amorphous HfO2 with 6.7 OH per nm², surface O atom (bonded to Hf, and to Si of the adsorbate; accepting an H bond from O; 1.1 Å below the adsorbate-free surface's top heavy atom) beside reacted SiMeCl3 (split into CH3Cl2Si (on O) and Cl (on Hf)), coverage 0.84 per nm² by PBEsol ΔSCF on r2SCAN+rVV10 geometries (remark: its lab check passed, but had no case like this; one small patch, and a learned potential made the glass; other products may be lower) -> O 1s binding energy (referenced to the vacuum level of the adsorbate-free surface, calibrated to one measured line) 536.01 eV, ΔE<sub>B</sub>(O 1s) relative to the substrate line 1.49 eV
α-cristobalite SiO2(101) with 4.9 single silanols per nm², surface O atom (bonded to Si, and to V of the adsorbate; 0.1 Å above the adsorbate-free surface's top heavy atom) beside the adsorbed product of the step O-VOCl2* + NH3 → O-VOCl(NH2)* + HCl (earlier: VOCl3 binds at O-H and loses Cl as HCl), coverage 0.61 per nm² by r2SCAN ΔSCF on r2SCAN+rVV10 geometries (remark: its lab check passed, but had no case like this; the product may have lower forms) -> O 1s binding energy (referenced to the vacuum level of the adsorbate-free surface, calibrated to one measured line) 537.52 eV, ΔE<sub>B</sub>(O 1s) relative to the substrate line -0.45 eV, O 1s CLS in the initial-state approximation, relative to the substrate peak 0.42 eV, ΔBE_final(O 1s) vs. substrate peak -0.87 eV